Simulation summary

Calculations on Y(NO3)3 (#14) with r2SCAN+rVV10 yield an yttrium 4d occupation number per atom of 1.1, a VBM-referenced center of mass of the occupied Y 4d partial DOS of -4.09 eV, a nitrogen 2p occupation number per atom of 1.8, a VBM-referenced center of mass of the occupied N 2p partial DOS of -7.54 eV, an oxygen 2p occupation number per atom of 4.4 and a VBM-referenced center of mass of the occupied O 2p partial DOS of -2.99 eV.
Calculations on NaClF4 (#119) with r²SCAN yield a me* of 2.10 m_0.
With r²SCAN, we obtain for CaFeRuGe2 (I-4m2) a spectral position of the reflectivity minimum of 460 nm and a R_min at the reflectivity dip of 44 %.
Calculations on Fe5NiPt6 (#65) with r²SCAN yield an unscreened plasma frequency of 5.49 eV, an rms electron group velocity at EF of 5.87 ×10⁵ m/s, a ρ0 × λ of 13.2 ×10⁻¹⁶ Ω m², a minimum plasma energy ħω_p of 5.35 eV, a Drude plasma energy (maximum over directions) of 5.62 eV and a resistivity–mean free path product along the best axis of 11.7 ×10⁻¹⁶ Ω m².
With r2SCAN+U, we obtain for MnPdIrO6 (P-31c) a shortest Ir–O bond length of 1.94 Å, a shortest Pd–O bond length of 2.00 Å and a shortest Mn–O bond length of 2.09 Å.
Calculations on BaAuZnSn2 (#119) with r²SCAN yield an average Bader charge of Ba of 1.29 e, an average Bader charge of Au of -0.92 e, an average Bader charge of Zn of 0.01 e and an average Bader charge of Sn of -0.19 e.
Calculations on MnPd3Au2 (#65) with r²SCAN yield an orbital-resolved DOS at EF for Mn 3d (eV⁻¹ per Mn atom) of 0.12, an orbital-resolved DOS at EF for Pd 4d (eV⁻¹ per Pd atom) of 0.29 and an orbital-resolved DOS at EF for Au 5d (eV⁻¹ per Au atom) of 0.11.
Calculations on Zr2PtAl2 (P4/mbm) with r²SCAN yield an absorptive part of the interband relative permittivity at 0.5 eV of 20, an absorptive part of the interband relative permittivity at 0.75 eV of 20, an absorptive part of the interband relative permittivity at 1 eV of 23, an absorptive part of the interband relative permittivity at 1.25 eV of 27, an absorptive part of the interband relative permittivity at 1.5 eV of 29 and an absorptive part of the interband relative permittivity at 2 eV of 23.
With r²SCAN, we obtain for LaCo4Ge6 (I-42m) a Co quadrupolar coupling magnitude of 31.0 MHz and a highest-frequency Co NQR line of 6.55 MHz.
With r2SCAN+U, we obtain for Ba4Mn3O7(BO3) (#38) an effective hole mass parallel to b of 2.4 m_0, a hole eff. mass (c direction) of 7.8 m_0 and a hole effective mass along the a axis of 14 m_0.
With r²SCAN, we obtain for Ta4NbGe3 (#140) a Nb quadrupolar coupling magnitude of 21.7 MHz and a highest-frequency Nb NQR line of 3.62 MHz.
With HSE, we obtain for Ca2ZnCrN4 (#31) a computed minimum direct energy gap of 2.14 eV and a bandgap calculated with spin–orbit coupling (SOC) of 1.97 eV.